First-principles data

Calculations on monoclinic AlY2LaO6 [No. 8] with HSE06@PBE yield a calculated smallest direct gap of 4.599 eV.
With GGA-PBEsol, we obtain for tetragonal ordered ZnSe0.8Te0.2 [No. 119] a formation energy of -0.60 eV per atom.
With PBE+D3(BJ), we obtain for rhombohedral ordered AlAs0.5P0.5 [No. 166] a volume of 16.8 Å³ per atom.
Calculations on tetragonal Hf2SrPbO6 [No. 123] with SevenNet-0 (machine-learned potential) yield a bulk modulus of 167 GPa.
With revPBE, we obtain for orthorhombic InSc3YN5 [No. 63] (remark: doubtful: it includes the strain energy of another functional's geometry) an energy relative to the I4mm order of 2.977 meV/atom.
With SevenNet-l3i5 (machine-learned potential), we obtain for alpha-Ti [P63/mmc] an energy relative to the bcc structure of -33.60 meV/atom.
With MACE-MPA-0 (machine-learned potential), we obtain for rhombohedral Ni3Pd4 [No. 166] a shear modulus (Hill average) of 63.99 GPa, a Young's modulus (Hill average) of 170.6 GPa, an elastic constant C11 of 273.2 GPa, an elastic constant C12 of 125.1 GPa, an elastic constant C13 of 111.5 GPa and an elastic constant C33 of 290.4 GPa.
With GGA-PBE, we obtain for monoclinic Ag3LiCl4 [No. 12] a bulk modulus of 39 GPa.
With r²SCAN, we obtain for tetragonal ordered Sn0.25Si0.25Ge0.5 [No. 115] ((001) in-plane biaxial strain of -1%) an energy relative to the unstrained cell of 2.092 meV/atom and a mean in-plane stress, positive in tension of -1.292 GPa.
With optB86b-vdW, we obtain for trigonal VSiC2 [No. 156] a formation energy of -0.06 eV per atom.
Calculations on orthorhombic PtIr7 [No. 65] ((010) in-plane biaxial strain of +1.2%) with vdW-DF-C09 yield a calculated band gap of 0.00 eV.
Calculations on trigonal PbSi4C5 [No. 156] with PET-OMAD-S (machine-learned potential) yield a shear modulus (Hill average) of 128.1 GPa, a Young's modulus (Hill average) of 311.2 GPa, an elastic constant C11 of 378.3 GPa, an elastic constant C12 of 96.14 GPa, an elastic constant C13 of 62.08 GPa and an elastic constant C33 of 440.4 GPa.